Calculated properties

Ga6PAs5 [No. 5] was studied in SevenNet-0 (machine-learned potential), where its elastic Debye temperature θD equals 278.9 K. Within rVV10, IrPbTe4 [P2/m] is found to have an elastic Debye temperature θD of 176.7 K. Within HSE06, anti-CdI2-type Ta2C is found to have an elastic Debye temperature θD of 436.6 K. Within HSE06, Hf2IrAl5 [No. 12] is found to have an elastic Debye temperature θD of 357.4 K. Within HSE06, TaRhCu2Ni2 [No. 44] is found to have an elastic Debye temperature θD of 397.7 K. MgHgS2 [No. 156] was studied in LDA, where its elastic Debye temperature θD equals 191.5 K. Nb2V2Si3 [No. 12] was studied in HSE06, where its elastic Debye temperature θD equals 488.9 K. Within vdW-DF2, Li2HgSiSe4 [No. 121] is found to have an elastic Debye temperature θD of 202.6 K. Within EAM (force field), AuCu2Al [No. 11] is found to have an elastic Debye temperature θD of 233.4 K. LaBiCu2O4 [No. 164] was studied in GAM, where its elastic Debye temperature θD equals 259.7 K. Within r2SCAN, HfIr [No. 123] is found to have an elastic Debye temperature θD of 260.5 K. Within HSE06, Al2SSeTe [No. 8] (on the lattice of Ga2SSeTe) is found to have an elastic Debye temperature θD of 252.3 K. Within r2SCAN, Sr2LuAsO6 [No. 12] is found to have an elastic Debye temperature θD of 396.7 K. Within r2SCAN, VRuPd2 [No. 123] is found to have an elastic Debye temperature θD of 457.2 K. CuMgAlSe3 [No. 8] was studied in SG4, where its elastic Debye temperature θD equals 254.0 K. Within PBEsol, Mg5PbSSe5 [No. 146] is found to have an elastic Debye temperature θD of 190.2 K.